Calculated properties

Task: estimate the HSE06-D3(BJ)//r2SCAN+rVV10 with a ωB97M-V cluster correction result for the etch step (*Si)3Si• + CF3I(g) → (*Si)3SiI + CF3(g) (the dangling bond taking I from CF3I) on Si(111) covered by 1 ML F (one per top Si atom) (periodic surface cell, 1.15 nm² in area) (remark: r2SCAN+rVV10 missed its lab check on barriers; no saddle was found; semilocal DFT tends to lower or remove radicals' barriers; the barrier from the intact adsorbed state is unknown).
Answer: highest overall barrier between any state and a later state, with the desorption step counted 0.12 eV

Task: estimate the LAK on r2SCAN geometries result for a Ga atom (bonded to 4 O; 2.91 Å from the defect) at an O vacancy holding one H (charge +1; as H on metal; the missing O was bonded to 1 In and 3 Ga; nearest metals Ga at 2.0 Å, In at 2.3 Å, Ga at 2.4 Å, Ga at 2.9 Å and In at 3.6 Å) in amorphous ternary oxide containing indium and gallium in a mole ratio of 1 to 5 (remark: such values missed their lab check; a learned potential made the glass).
Answer: ⁷¹Ga C_Q 13.2 MHz

Q: What does DFT-r2SCAN give for an O atom (bonded to 1 Ga and 2 Zn; 3.23 Å from the defect) at an O vacancy holding one H (charge +1; as H on metal; the missing O was bonded to 1 In, 1 Ga and 1 Zn; nearest metals Ga at 1.9 Å, Zn at 2.3 Å, In at 2.6 Å, Zn at 3.0 Å and In at 3.5 Å) in amorphous mixed oxide of indium, gallium and zinc in the atomic proportions 4:2:3 (remark: such values missed their lab check; a learned potential made the glass)?
A: The ¹⁷O C_Q is 4.41 MHz and the electric-field-gradient (EFG) asymmetry η is 0.47.

Task: estimate the DFT-r2SCAN result for the O self-interstitial neighboring the O self-interstitial in baddeleyite-type HfO2 (charge +1, at a 3-fold site of O, C1 symmetry, atom: the defect's O with the longer distance to its nearest O, with 1 O and 3 Hf as neighbours).
Answer: largest wavenumber from the one-atom partial Hessian (rest of the lattice frozen) 687 1/cm, Einstein-oscillator wavenumber ν̃_E for one atom vibrating along its second-stiffest axis in an otherwise rigid lattice 457 1/cm and lowest principal Einstein frequency of the atom with the rest of the lattice held fixed 287 1/cm

Task: estimate the DFT-PBEsol result for Ga on Al's site in alpha-Al2O3 [R-3c] (neutral).
Answer: on-site force constant of Ga along the softest direction 16.9 eV/Å², Ga self-force constant in the principal direction of intermediate stiffness 22.0 eV/Å² and maximum principal value of the onsite force-constant tensor Φii of the gallium atom 22.0 eV/Å²

Q: What does ωB97M-V//ωB97X-D3(BJ) give for the gas-phase dissociative ionization e⁻ + chd → C6H7 (SMILES [CH]1C=CC=CC1) + H⁺ + 2 e⁻ (parent molecule: 1,3-cyclohexadiene)?
A: The minimum energy thermochemically required for the reaction at 0 K is 16.61 eV.

Q: What does B2GP-PLYP-D3(BJ)//ωB97X-D3(BJ) give for electron-impact cracking of RuHCl2 gas to RuCl2⁺ + H + 2e⁻ (remark: not checked against measurements)?
A: The minimum energy thermochemically required for the reaction at 0 K is 11.87 eV.

Task: estimate the r2SCAN with HSE06 band edges result for vanadium replacing Si in beta-SiC (remark: a further charge may be stable; this method missed its lab check).
Answer: maximum stable charge state, q_max 1 e and q_min (lowest stable charge state) 0.00 e

Task: estimate the HSE06 on r2SCAN geometries result for a Zn atom (bonded to 4 O; 3.81 Å from the defect) at interstitial H (charge -1; as a hydroxyl; nearest metals Ga at 2.4 Å, Zn at 2.5 Å, Ga at 2.5 Å, Zn at 2.7 Å and Zn at 2.8 Å) in a-InGaZnO4 (cooling rate 3 K/ps) (remark: such values missed their lab check; a learned potential made the glass; it may ionize in a larger cell; metals trap two of the electrons, and in HSE06 such forms are almost never as stable as charge +1; includes a lasting rearrangement of the glass; the sign means little, as η is near 1).
Answer: ⁶⁷Zn quadrupolar coupling constant C_Q 15.4 MHz

Q: What does scalar-relativistic ωB97M-V give for the Tc–Hf pair (neutral atoms, isolated) (b = 0 trajectory on the lowest electronic state found, as a function of relative translational energy) (remark: not checked against measurements; lacks spin-orbit coupling, which matters here)?
A: The distance of closest approach r0 at E = 1 eV is 1.697 Å, the distance of closest approach r0 at E = 3 eV is 1.638 Å, the distance of closest approach r0 at E = 10 eV is 1.517 Å, the distance of closest approach r0 at E = 30 eV is 1.357 Å and the distance of closest approach r0 at E = 100 eV is 1.140 Å.

Task: estimate the ωB97M-V//ωB97X-D3(BJ) result for the gas-phase dissociation InMe2(NCO) → InMe2 + NCO (remark: not checked against measurements).
Answer: dissociation energy at 0 K 4.18 eV

Task: estimate the rev-vdW-DF2 result for SiN(C(CH3)(NCH3))(CH3) adsorbed on Ni/Si-terminated NiSi(111) (remark: this method missed its lab check).
Answer: reaction energy of formation from gaseous CH4, NH3, SiH4 and H2 1.98 eV

Q: What does DFT-r2SCAN give for C in an interstitial position in monoclinic Ga2O3 (spin state with total moment 0 μB for defect charge 0 and 1 μB for defect charge -1, metastable form of the defect at charge 0) (remark: a lower electronic state was found; such values missed their lab check)?
A: The E_rel (q = 0, from the q = -1 geometry) is 1.51 eV.

Task: estimate the B2GP-PLYP-D3(BJ)//ωB97X-D3(BJ) result for the gas-phase dissociative electron attachment e⁻ + MoCpMe → MoCp⁻ + CH3 (remark: not checked against measurements).
Answer: minimum energy thermochemically required for the reaction at 0 K 2.21 eV

Q: What does DFT-PBEsol give for the band of the C-H stretch of CH2 bonded to C and N (the lower in wavenumber of 2 such; one mode per cell) at the reacting site before the step O-H* + O-Hf(NEtMe)3* → (O)2Hf(NEtMe)2* + HNEtMe (earlier: Hf(NEtMe)4 binds at O-H and loses NEtMe as HNEtMe) on amorphous SiO2 surface with 4.1 OH groups per nm² (computational cell 1.5 nm² in area) (remark: not checked against measurements; one small patch, and a learned potential made the glass; rough, from few k-points)?
A: The total in-plane IR intensity per cell (both components added) is 65 km/mol.

Q: What does PBEsol on r2SCAN+rVV10 geometries give for a short-circuited Mo(110)/Hf0.5Zr0.5O2(001)/Mo(110) capacitor with a polar Pca2_1 film (8-cation-layer monodomain film, cation-ordered, sharp interfaces, bcc Mo electrodes strained to the film lattice, 1/2 excess H per terminal cation at the top interface, P referenced to cubic fluorite and directed toward the top electrode) (remark: not checked against measurements)?
A: The Ez in the film (+z along the out-of-plane polarization) is 0.6 MV/cm.

Task: estimate the scalar-relativistic MP2 result for the Mn–Ge pair (neutral atoms, isolated) (b = 0 trajectory on the lowest electronic state found, as a function of relative translational energy) (remark: not checked against measurements).
Answer: distance of closest approach r0 at E = 3000 eV 0.3812 Å

Task: estimate the r2SCAN+rVV10 result for polar orthorhombic (Pca21) HfO2 with Sn on 6.25% of the cation sites and uncompensated vacancies on 1.56% of the O sites (stress-free, one quasi-random Hf30Sn2O63 cell, uniform polarization reversal with oxygen crossing the cation planes, through Pbcm).
Answer: mean anion–cation relative displacement 0.688 Å and effective charge per anion over the polarization reversal path -2.08 e

Q: What does ωB97X-D3(BJ) give for gaseous SnF2Cl⁻ (singlet, anion of: chlorodifluorotin)?
A: The distance between the central Sn atom and a coordinating F atom is 1.994 Å, the Sn–Cl interatomic distance is 2.477 Å, the chlorine–tin–fluorine angle is 96 ° and the bond angle ∠(F–Sn–F) is 95 °.

Q: What does r2SCAN+rVV10 give for isolated Cu atom on a suspended pristine 1T-HfSe2 monolayer (remark: this method missed its lab check; may not be converged)?
A: The ETS (through-sheet penetration, free atom = 0) is -0.72 eV and the energy of the penetration transition state referenced to bulk Cu is 3.42 eV.

Task: estimate the transition-state theory on optB88-vdW//r2SCAN+rVV10 result for tetrakis(dimethylamido)hafnium adsorbed on a full inhibitor layer of CF3COOH (bound by CF3COOH → C2OF3* + O* + ½ H2; 3.4 per nm²), less one molecule per cell, on clean W(110) (1.48 nm² periodic slab, gas held at 10 Pa) (remark: not checked against measurements; the adsorbed precursor is ionized, so this holds only at about one per cell; with estimated vibrations).
Answer: log10 of the fractional coverage of physisorbed or chemisorbed intact molecules in equilibrium with the gas at 250 °C, not counting reactions -0.3

Task: estimate the r2SCAN with semicore states result for an O atom (bonded to 3 In and 1 Zn at 2.00 to 2.22 Å) in amorphous In-Ga-Zn oxide (In:Ga:Zn = 2:2:1) (defect-free, quenched sample 7) (remark: such values missed their lab check; a learned potential made the glass).
Answer: ¹⁷O C_Q -1.82 MHz

Q: What does DD-PBE0 give for amorphous gallium zinc oxide (Ga:Zn = 1:5 in atomic ratio) with interstitial fluorine (fluoride site at q = -1, F–Zn bond lengths 1.93 and 1.99 Å, Fermi level at the CBM, referenced to ½F2) (remark: a learned potential made the glass; not checked against measurements; one site in one model)?
A: The E_form, charge state -1 is -3.94 eV.

Task: estimate the ωB97X-D3(BJ) result for gaseous InHEt⁺ (singlet, cation of: ethylhydridoindium).
Answer: distance between the central In atom and a coordinating H atom 1.669 Å, distance between the central In atom and a coordinating C atom 2.095 Å and carbon–indium–hydrogen angle 179 °